Ga₃LaSr(110) surface in #63, La-terminated, with Sr beneath by DFT-r2SCAN => isotropic part of the surface stress tensor (positive for tension) 0.3 N/m
Y₆BSe₃S₂(101̄) surface in #12, Y-terminated, with Y₄BSe₃S₂ beneath by DFT-r2SCAN => isotropic part of the surface stress tensor (positive for tension) 1.4 N/m
ZnSmCsTe₃(010) surface in #63, Cs-terminated, with 2 Te beneath by r²SCAN+rVV10 (remark: 4f levels left out) => isotropic part of the surface stress tensor (positive for tension) -0.1 N/m
ErH3 in P-3c1, (0001) surface, ending in 3 H over H by DFT-r2SCAN => isotropic part of the surface stress tensor (positive for tension) 1.4 N/m
Y₂CSe(101̄4) surface in #166, Y-terminated, with CSe beneath by DFT-r2SCAN => isotropic part of the surface stress tensor (positive for tension) 1.8 N/m
AlCoCe(100) surface in #12, Al-terminated, with Ce beneath by DFT-r2SCAN => isotropic part of the surface stress tensor (positive for tension) 1.5 N/m
Ir₃MgSi₇(101̄1) surface in #167, terminated by half a plane of IrSi, with Si, Si, IrSi and Mg beneath by DFT-r2SCAN => isotropic part of the surface stress tensor (positive for tension) 1.2 N/m
Ru₄Zr₃Sb(0001) surface in #166, terminated by half a plane of Sb, with Ru beneath by DFT-r2SCAN => isotropic part of the surface stress tensor (positive for tension) 1.0 N/m
IrNiMg(001) surface in #74, terminated by half a plane of Ni, with Mg beneath by DFT-r2SCAN => isotropic part of the surface stress tensor (positive for tension) 2.0 N/m
BiAsSe(110) surface in #12, Se-terminated, with BiAs beneath by r²SCAN+rVV10 => isotropic part of the surface stress tensor (positive for tension) 1.1 N/m
C₁₃H₁₃AgN₄O₃S(1̄11) surface in #2, terminated by H (out of C₂H), with O (out of OH), half a plane of C₂H₂, H (out of OH), 2 C (out of C₂H) and H beneath by r²SCAN+rVV10 => isotropic part of the surface stress tensor (positive for tension) 0.0 N/m
Pt₃Ru₂(011̄2) surface in #166, Ru-terminated, with Pt beneath by DFT-r2SCAN => isotropic part of the surface stress tensor (positive for tension) 4.4 N/m
Ta₂Ca₂O₇(010) surface in #36, CaO-terminated, with O beneath by DFT-r2SCAN => isotropic part of the surface stress tensor (positive for tension) 0.2 N/m
AlCd₂AgSe₄(001) surface in #121, terminated by half a plane of Cd, with 2 Se beneath by r²SCAN+rVV10 => isotropic part of the surface stress tensor (positive for tension) 0.2 N/m
AuCaSb(101̄2) surface in #194, AuSb-terminated, with 2 Ca beneath by DFT-r2SCAN => isotropic part of the surface stress tensor (positive for tension) 1.0 N/m
UMn2Si2 in I4/mmm, (001) surface, ending in half a plane of U over Si by DFT-r2SCAN => isotropic part of the surface stress tensor (positive for tension) 0.1 N/m
SrGa4 in I4/mmm, (001) surface, ending in half a plane of Sr over Ga by DFT-r2SCAN => isotropic part of the surface stress tensor (positive for tension) 1.2 N/m
LaI3 in Cmcm, (021) surface, ending in I over La by r²SCAN+rVV10 => isotropic part of the surface stress tensor (positive for tension) 0.3 N/m
beta-PtO₂(100) surface in #58, O-terminated, with Pt beneath by DFT-r2SCAN => isotropic part of the surface stress tensor (positive for tension) 1.7 N/m
Bi₅InLa₂(110) surface in #65, terminated by half a plane of InBi, with Bi beneath by r²SCAN+rVV10 => isotropic part of the surface stress tensor (positive for tension) 0.8 N/m
alpha-AgF₂(100) surface in #61, terminated by half a plane of F, with half a plane of Ag, F, half a plane of F and Ag beneath by DFT-r2SCAN => isotropic part of the surface stress tensor (positive for tension) -1.0 N/m
Mn₂BaP₂(101) surface in #139, P-terminated, with Mn beneath by DFT-r2SCAN => isotropic part of the surface stress tensor (positive for tension) -0.2 N/m
NaIn in Fd-3m, (111) surface, ending in Na over In by DFT-r2SCAN => isotropic part of the surface stress tensor (positive for tension) 1.4 N/m
GaBiO₃(100) surface in #54, terminated by half a plane of O, with O and BiGa beneath by DFT-r2SCAN => isotropic part of the surface stress tensor (positive for tension) 0.2 N/m